| formula | space group | system | theory | remark | calculated largest energy gap near the Fermi level [eV] | calculated energy of the lowest unoccupied state relative to the highest occupied state [eV] | expt. |
|---|---|---|---|---|---|---|---|
| ilmenite-type ZnGeO3 | - | - | HSE06@PBE | - | 4.297 | 4.297 | - |
| alpha-GeTe | - | point defect Sb(Te), 1 in 16 | PBEsol | doubtful | 0.589 | 0.000 | undoped GeTe (R3m): optical gap 0.8 eV (crystalline, approximate absorption edge, probably Burstein-shifted above the true gap) |
| ZrSiC2 | P6_3mc, no. 186 | under +1% of biaxial strain in the (0001) plane (on the ordered crystal's own axes) | PBE | - | 0.898 | 0.898 | - |
| In5Al3N8 | Cm, no. 8 | - | HSE06 | - | 1.921 | 1.921 | - |